Calculated properties

## polar orthorhombic (Pca21) ZrO2 with Y on 6.25% of the cation sites and Nb on 6.25% of the cation sites, clamped to the polar phase's (001) plane at -2% biaxial strain, in its own lowest orientation, one quasi-random Zr28Y2Nb2O64 cell
HSE06 on r2SCAN+rVV10 geometries results
remark: not checked against measurements
computed VBM–CBM gap (counting any defect levels): 4.69 eV

## HCN* → CH* + N* on the Si/Ti-terminated C54-TiSi2(131) surface (lattice parameters a < b < c)
rev-vdW-DF2 results
d(C–N) at the transition state for the bond being cleaved: 1.90 Å
magnitude of the imaginary frequency at the transition state in the rigid-slab approximation: 441 1/cm
net QTAIM charge on the adsorbate in the transition state: -2.71 e
ZPVE correction to the forward barrier height: -0.06 eV

## monoclinic (P21/c) HfO2 where Y and Ti occupy 12.5% and 6.25% of the cation sites and compensating vacancies occupy 3.12% of the O sites, stress-free, one quasi-random Hf26Y4Ti2O62 cell
r2SCAN+rVV10 results
effective CN of Y: 6.4
mean bond distance of Y to its bonded neighbours: 2.247 Å
effective CN of Hf: 6.6
mean bond distance of Hf to its bonded neighbours: 2.123 Å
effective CN of Ti: 5.3
mean bond distance of Ti to its bonded neighbours: 1.957 Å

## silicon dangling bond back-bonded to three carbon atoms near the interface of Al2O3 with the (0001) face of 4H-SiC, 0.8 Å into the 4H-SiC from interface 1, the Si face, (0001), of 4H-SiC against Al2O3, total charge +1, reaction: Si-H + H in a bond of the channel → bare Si + H2
r²SCAN results
remark: one path at one site in one model; an end point may not be fully relaxed; more than one step, with one saddle converged; the path dips below its end; only H's modes are counted; the same calculation in HSE06 missed its lab check
ΔZPE of the forward barrier for H: -0.102 eV
change in forward barrier height due to zero-point energy, deuterated: -0.072 eV
ZPE correction to the reverse activation energy (H): 0.003 eV
zero-point contribution to the barrier of the back reaction with deuterium: 0.002 eV
ΔE_ZPE (reaction, H): -0.105 eV
zero-point energy correction to the reaction energy, with deuterium: -0.074 eV

## isolated Ca⁰–Sr⁰ atom pair, lowest electronic state found, the interaction energy over the bare nuclei's repulsion
scalar-relativistic r2SCAN results
remark: not checked against measurements
screening function χ at an internuclear separation of 0.25 Å: 0.188
screening function χ at an internuclear separation of 0.3 Å: 0.148
screening function χ at an internuclear separation of 0.35 Å: 0.120
screening function χ at an internuclear separation of 0.4 Å: 0.0963
screening function χ at an internuclear separation of 0.45 Å: 0.0767
screening function χ at an internuclear separation of 0.5 Å: 0.0623

## β-Si3N4(0001) with 5.3 HF/nm² adsorbed on a surface initially bearing 6.0 F/nm² and 6.0 NH/nm², removal of one surface atom as NH3(g), 1.50 nm² cell
r2SCAN+rVV10 results
remark: not checked against measurements; a rebuilt layer, which a real surface needn't reach; an upper bound
removal energy at the easiest site found, with any ligands taken from the surface: 0.85 eV

## amorphous In-Ga mixed oxide with a molar In-to-Ga ratio of 1:2, Ga atom (bonded to 5 O; 3.24 Å from the defect) at an O vacancy holding two H (charge 0; as two H on metals; the missing O was bonded to 1 In and 2 Ga; nearest metals Ga at 1.9 Å, In at 2.4 Å, In at 3.1 Å, Ga at 3.3 Å and Ga at 3.4 Å)
LAK on r2SCAN geometries results
remark: such values missed their lab check; a learned potential made the glass; includes a lasting rearrangement of the glass
⁷¹Ga quadrupolar coupling constant C_Q: -10.1 MHz

## a-Al2O3 with an OH site density of 7.2 sites/nm², reaction O-H* + AlMe2(OiPr) → O-AlMe2* + iPrOH (AlMe2(OiPr) = isopropoxodimethylaluminium) at a full inhibitor layer of (dimethylamino)trimethylsilane (bound by SiMe3(NMe2) + H* → SiC3H9* + C2H7N; 2.7 per nm²), 1.11 nm² cell
ωB97M-V//r2SCAN+rVV10 results
remark: not checked against measurements; one patch of a glass that a learned potential made; the slab has a lower form
ΔE, separated reactants → adsorbed products: -1.47 eV
reaction energy from the separated reactants to the separated products: -0.41 eV

## β-gallium sesquioxide, H–H defect pair (H_i–H_i), charge 0, Cs symmetry, local vibrational mode: the highest of 4, mainly a stretch of H-H
r²SCAN results
remark: the structure may be metastable in r2SCAN
change in harmonic vibrational wavenumber upon substituting deuterium for both hydrogen atoms in the defect: -1285.1 1/cm
harmonic isotopic frequency ratio ω_H/ωD (D substituted at both H sites of the defect): 1.414

## N adatom on Mo(110) precovered with 10.7 O atoms per nm², 1.12 nm² cell
rev-vdW-DF2 results
remark: the layer rearranges into a higher form than its reference, and a lower one may exist; the layer has a lower arrangement that the search missed
total net Bader charge summed over the adsorbate atoms: -1.41 e
adsorbate-induced work function change: 0.13 eV
highest harmonic wavenumber of the adsorbate: 728 1/cm

## amorphous InGaZnO4, O atom (neighbours Zn at 1.88 Å (which has 3 O), Zn at 1.98 Å (4 O), Zn at 2.05 Å (4 O), Zn at 2.12 Å (4 O); 2.34 Å from the defect) at an O vacancy (charge +2; the missing O was bonded to 2 In and 2 Zn; nearest metals Zn at 2.2 Å, In at 2.3 Å, In at 2.4 Å, Zn at 2.5 Å and Zn at 3.4 Å)
LAK on r2SCAN geometries results
remark: such values missed their lab check; a learned potential made the glass
¹⁷O NMR quadrupolar coupling parameter C_Q: 1.84 MHz
quadrupolar asymmetry parameter ηQ: 0.61

## amorphous Ga-Zn mixed oxide with a molar Ga-to-Zn ratio of 5:1, Ga atom (bonded to 5 O at 1.83 to 2.07 Å), defect-free, quenched sample 1
LAK on r2SCAN geometries results
remark: such values missed their lab check; a learned potential made the glass
⁷¹Ga quadrupolar coupling constant C_Q: -24.5 MHz

## gaseous ZnMe(iBu), name: isobutyl(methyl)zinc
ωB97X-D3(BJ) results
q_Hirshfeld(Zn): 0.47 e
methyl ligand Hirshfeld charge q(Me): -0.24 e
Hirshfeld charge on the isobutyl ligand: -0.22 e

## a-SiO2 terminated by OH at an areal density of 4.1 nm⁻², band of the bend of OH bonded to Si (the highest in wavenumber of 3 such; one mode per cell) at the reacting site after the step O-H* + SiH3(NiPr2) → O-SiH3* + HNiPr2, 1.5 nm² cell
GGA-PBEsol results
remark: such values missed their lab check in r2SCAN+rVV10; one small patch, and a learned potential made the glass; the product may have lower forms
harmonic frequency: 1183 1/cm

## gas-phase dissociation BCl3(PMe3) → BCl3 + PMe3
ωB97M-V//ωB97X-D3(BJ) results
remark: not checked against measurements
dissociation energy at 0 K: 1.25 eV

## (2,4-dimethylpentadienyl)(ethylcyclopentadienyl)ruthenium adsorbed on bare Ru(0001), coverage 0.99 per nm², intact
rev-vdW-DF2 results
remark: the same calculation in r2SCAN+rVV10 missed its lab check; partly dissociated, with a bond stretched by over 18%
adsorption energy E_ads (negative = exothermic): -2.31 eV